Calculated properties

Q: What does r2SCAN give for rhombohedral VCoB4 (space group R3m)?
A: The enthalpy of formation is -0.4 eV atom⁻¹.